At the r2SCAN level, Ti at the Σ9 (221)[1-10] symmetric tilt grain boundary in fcc Cu (substituting for Cu 0.5 Å from the boundary plane, one solute atom per 0.77 nm²) (remark: this method missed its lab check) shows a solute segregation energy, referenced to a substitutional site in bulk Cu (negative values favour segregation) of 0.23 eV.